First-principles data

Q: What does r2SCAN give for CoNiIrSi6 (Imm2)?
A: The mean Ir–neighbor distance (8 nearest neighbors) is 2.441 Å.